Computed values

Formula	Space group	Functional	Result
O7Sb3	Imma, no. 74	r²SCAN	imaginary part of the interband dielectric function at 0.5 eV 0.99; imaginary part of the interband dielectric function at 0.75 eV 0.23; imaginary part of the interband dielectric function at 1 eV 0.10; imaginary part of the interband dielectric function at 1.25 eV 0.07; imaginary part of the interband dielectric function at 1.5 eV 0.05; imaginary part of the interband dielectric function at 2 eV 0.10
Cu2Sr	I4_1/amd, no. 141	r²SCAN	imaginary part of the interband dielectric function at 3 eV 6.8; imaginary part of the interband dielectric function at 5 eV 3.0